Crystal & Case & Method & Remark & Segregation energy relative to the equivalent site in bulk Al₃Sc (negative if bound), most stable site [eV] \\
\hline
Ag substituting for Al at the Σ5 (210)[001] symmetric tilt grain boundary in L12 Al3Sc & 0.89 solute atoms per nm² & r2SCAN meta-GGA & not checked against measurements & -0.59 \\